First-principles data

Tl5BiF8 (R-3m)
functional: r²SCAN shifted to the HSE06 gap+SOC
onset of direct absorption at 1 per μm: 4.02 eV
computed onset above band gap: 0.03 eV
onset of direct absorption at 10 per μm: 4.55 eV
direct absorption at 589 nm: 0.00 per μm
efficiency of an ideal solar cell 0.5 μm thick by direct absorption: 0.0 %

orthorhombic SiCl₃F (Pnma, #62)
functional: r²SCAN+rVV10 shifted to the HSE06 gap
onset of direct absorption at 1 per μm: 7.67 eV
computed onset above band gap: 0.34 eV
onset of direct absorption at 10 per μm: 8.11 eV
direct absorption at 589 nm: 0.00 per μm
efficiency of an ideal solar cell 0.5 μm thick by direct absorption: 0.0 %

monoclinic Er₂NCl₃ (C2/m, #12)
functional: r²SCAN+rVV10 shifted to the HSE06 gap
remark: 4f levels left out
onset of direct absorption at 1 per μm: 3.86 eV
computed onset above band gap: 0.80 eV
onset of direct absorption at 10 per μm: 4.64 eV
direct absorption at 589 nm: 0.00 per μm
efficiency of an ideal solar cell 0.5 μm thick by direct absorption: 0.1 %

rhombohedral Cs₄La₃YO₈ (R3̄m, #166)
functional: r²SCAN shifted to the HSE06 gap
onset of direct absorption at 1 per μm: 4.10 eV
computed onset above band gap: 0.27 eV
onset of direct absorption at 10 per μm: 5.79 eV
direct absorption at 589 nm: 0.00 per μm
efficiency of an ideal solar cell 0.5 μm thick by direct absorption: 0.0 %

rhombohedral CsLi₂PuBr₆ (R3, #146)
functional: r²SCAN+rVV10 shifted to the HSE06 gap
onset of direct absorption at 1 per μm: 4.84 eV
computed onset above band gap: 1.49 eV
onset of direct absorption at 10 per μm: 5.94 eV
direct absorption at 589 nm: 0.00 per μm
efficiency of an ideal solar cell 0.5 μm thick by direct absorption: 0.4 %

triclinic C₁₀H₇Br₃N₂O (P1̄, #2)
functional: r²SCAN+rVV10 shifted to the HSE06 gap
onset of direct absorption at 1 per μm: 3.04 eV
computed onset above band gap: 0.03 eV
onset of direct absorption at 10 per μm: 3.08 eV
direct absorption at 589 nm: 0.00 per μm
efficiency of an ideal solar cell 0.5 μm thick by direct absorption: 4.1 %

monoclinic C₈H₆AgN₃ (P2₁/c, #14)
functional: r²SCAN+rVV10 shifted to the HSE06 gap
onset of direct absorption at 1 per μm: 3.29 eV
computed onset above band gap: 0.16 eV
onset of direct absorption at 10 per μm: 3.36 eV
direct absorption at 589 nm: 0.00 per μm
efficiency of an ideal solar cell 0.5 μm thick by direct absorption: 2.2 %

orthorhombic ZnTa₂O₆ (Imm2, #44)
functional: r²SCAN shifted to the HSE06 gap
onset of direct absorption at 1 per μm: 4.83 eV
computed onset above band gap: 0.36 eV
onset of direct absorption at 10 per μm: 5.08 eV
direct absorption at 589 nm: 0.00 per μm
efficiency of an ideal solar cell 0.5 μm thick by direct absorption: 0.0 %